Simulation summary

Calculations on CaGaGeH (P3m1) with DFT (PBEsol) (remark: without LO-TO splitting) yield a highest zone-center phonon frequency of 1186 cm-1. Calculations on AlB2-type VB2 (P6/mmm) (+1.5% uniaxial strain along [11-20]) with DFT (PBEsol) (remark: without LO-TO splitting) yield a highest zone-center phonon frequency of 935 cm-1. With r2SCAN meta-GGA, we obtain for Cu<sub>2</sub>RhPt (I4/mmm) (remark: without LO-TO splitting) a highest zone-center phonon frequency of 251 cm-1. Calculations on HfNiSi (F-43m) (at 2 GPa) with DFT (PBE) (remark: without LO-TO splitting) yield a highest zone-center phonon frequency of 301 cm-1.